monoclinic Nb4C2SeSTe2 (Cm) by rev-vdW-DF2 → near-Fermi-level density of states (DOS, window half-width ≈ 0.4 eV) 0.277 states/eV per atom